PBEsol on r²SCAN geometries gives beryllium diffusion by exchange with a vacancy in Ni2Al3 [P-3m1, #164] (substituting for Ni, as a complex with a vacant Ni site) (remark: the same calculation in r2SCAN missed its lab check; the whole cell distorts, so it may depend on the cell's size; an upper bound) a Q at fixed vacancy concentration of 2.48 eV.
DFT (r2SCAN) predicts that molybdenum diffusion by exchange with a vacancy in HfB2 [P6/mmm, #191] (substituting for Hf, as a complex with a vacant Hf site) (remark: this method missed its lab check; may not be converged with the cell's size; a lower path may be missing) has a Q at fixed vacancy concentration of 6.04 eV.
optB86b-vdW on r²SCAN geometries predicts that Os migration by the vacancy mechanism in TaN [P-6m2] (on Ta's site, paired with a vacancy of Ta) (remark: the same calculation in r2SCAN missed its lab check) has a Q at fixed vacancy concentration of 2.58 eV.
PBEsol on r²SCAN geometries predicts that iridium diffusion by exchange with a vacancy in TiC [Fm-3m, #225] (substituting for C, as a complex with a vacant C site) (remark: the same calculation in r2SCAN missed its lab check) has a Q at fixed vacancy concentration of 1.90 eV.
optB86b-vdW on r²SCAN geometries predicts that rhodium diffusion by exchange with a vacancy in TiSi2 [Cmcm, #63] (substituting for Ti, with an Ti vacancy partner, cell setting a < c < b) (remark: the same calculation in r2SCAN missed its lab check) has a Q at fixed vacancy concentration of 3.89 eV.